1. orthorhombic SnGeS2 (space group Pmc21): r2SCAN+rVV10 shifted to the HSE06 gap refractive index at 589 nm (along a) 4.32, refractive index at 589 nm (along b) 4.30, refractive index at 589 nm (along c) 4.45